RhPtZnGa [Pmmm] / r2SCAN / unscreened plasma energy of free electrons 5.06 eV / least unscreened plasma energy over polarisations 4.14 eV / lowest plasmon 17.91 eV / plasmonic quality −ε1/ε2 at 633 nm 0.13 / sunlight absorbed by an opaque piece 41 % / daylight through a 10 nm film 29 %